Computed values

Compound & Symmetry & System & Functional & Remark & Result \\
\hline
NaPr(SeO4)2 & P-1 & at 300 K & r2SCAN meta-GGA & - & phonon frequency at which cumulative κ$_{lat}$ reaches 50% of the total 44 1/cm; phonon frequency at which cumulative κ$_{lat}$ reaches 90% of the total 230 1/cm \\
C$_{10}$H$_8$CdCl$_2$N$_2$ & Pban, No. 50 & electron transport & HSE06+SOC & The electrons are so heavy that they may hop rather than move in bands, which the calculation assumes & thermopower S with 1e+18 carriers/cm³ at 600 K -733 μV/K; thermopower S with 1e+19 carriers/cm³ at 600 K -534 μV/K; thermopower S with 1e+20 carriers/cm³ at 600 K -335 μV/K; thermopower S with 1e+21 carriers/cm³ at 600 K -130 μV/K \\
Ga8SbAs7 & F-43m & - & r2SCAN meta-GGA & signs depend on the cell's orientation & piezoelectric constant d14 4.7 pC/N \\
BaSbAsO$_6$ & P312, No. 149 & at 600 kelvin & r2SCAN meta-GGA & - & lattice thermal conductivity κ$_L$ of an individual 100 nm crystallite along the a axis 4.0 W/(m K); b-axis lattice thermal conductivity of a single 100 nm grain 4.0 W/(m K); phonon thermal conductivity in the c direction inside one 100 nm grain 1.7 W/(m K) \\